r2SCAN run on Mo6Ni3GaN2 (space group R32) finished: ρ = 9.56 g/cc, cohesive energy per atom = 5.33 eV/atom, total DOS at the Fermi energy = 0.622 per eV per atom